Calculated properties

Pr2Be2SiO7 (#113)
functional: r²SCAN
formation energy: -3.35 eV per atom

Hf3Ni7P4 (#12)
functional: r²SCAN
formation energy: -0.93 eV per atom

Fe3V2P6O24Te (#1)
functional: r2SCAN+U
formation energy: -2.19 eV per atom

ordered Hf0.75Zr0.25P (#156)
functional: r²SCAN
formation energy: -1.47 eV per atom

Zr2WNi (#123)
functional: r²SCAN
formation energy: -0.08 eV per atom

Cu6OF11 (#1)
functional: r²SCAN
formation energy: -1.68 eV per atom

ZnHCl (P21/c)
functional: r2SCAN+rVV10
formation energy: -0.67 eV per atom

Sr2TbCu2GaO7 (#46)
functional: r2SCAN+U
formation energy: -2.44 eV per atom

LiBa3Ru2O9 (#63)
functional: r²SCAN
formation energy: -2.15 eV per atom

La5Mg8Ge8 (C2/m)
functional: r²SCAN
formation energy: -0.69 eV per atom

Na4Ce3HoS8 (#166)
functional: r²SCAN
formation energy: -2.10 eV per atom

Mn2Pd9Zn (#123)
functional: r²SCAN
formation energy: -0.35 eV per atom